With PBE+U, we obtain for AgAuCrO3 (C2/c) a largest spin moment on one atom of 2.910 μB.